Calculated properties

Formula & System & Method & Remark & Ea from the adsorbed reactant [eV] \\
\hline
dissociation of adsorbed BI3 into adsorbed BI2 and I on B-precovered Mo(110) (23.2 B atoms per nm²) & surface cell area 1.12 nm² & optB88-vdW//rev-vdW-DF2 & the same calculation in rev-vdW-DF2 missed its lab check on clean surfaces' barriers; an adsorbed state may be short-lived & 0.05 \\